{"formula": "Zr6ReBi2", "sg": "P-62m", "xc": "r2SCAN meta-GGA", "theoretical VBM–CBM gap [eV]": 0.00}
{"formula": "SrIn2Se4", "sg": "Fddd", "xc": "r2SCAN+rVV10", "theoretical VBM–CBM gap [eV]": 2.14}
{"formula": "HgP2", "sg": "P-3m1", "xc": "HSE06 with spin-orbit coupling", "theoretical VBM–CBM gap [eV]": 0.07}
{"formula": "NaNdO2", "sg": "I41/amd", "xc": "HSE06 hybrid DFT", "remark": "4f levels left out", "theoretical VBM–CBM gap [eV]": 4.95}
{"formula": "Ba3Ir2O9", "sg": "R-3c", "xc": "r2SCAN meta-GGA", "theoretical VBM–CBM gap [eV]": 1.14}
{"formula": "ZnBeTe2", "sg": "P-4m2", "xc": "G0W0 with spin-orbit coupling", "theoretical VBM–CBM gap [eV]": 2.74}
{"formula": "Ba2MnO4", "sg": "I4/mmm", "xc": "r2SCAN meta-GGA", "theoretical VBM–CBM gap [eV]": 0.75}
{"formula": "A15 Cr3Si", "xc": "r2SCAN meta-GGA", "theoretical VBM–CBM gap [eV]": 0.00, "measured": "band gap = 0 eV (A15, metallic, no gap)"}
{"formula": "PbIn2O5", "sg": "Cmcm", "xc": "r2SCAN meta-GGA", "theoretical VBM–CBM gap [eV]": 0.79}
{"formula": "half-Heusler ZrIrAs", "xc": "HSE06 hybrid DFT", "theoretical VBM–CBM gap [eV]": 1.06}
{"formula": "ordered In0.75Al0.25N", "sg": "Cm", "xc": "HSE06 hybrid DFT", "theoretical VBM–CBM gap [eV]": 1.47}
{"formula": "BiCuP2S6", "sg": "R-3", "xc": "HSE06 with spin-orbit coupling", "theoretical VBM–CBM gap [eV]": 2.07}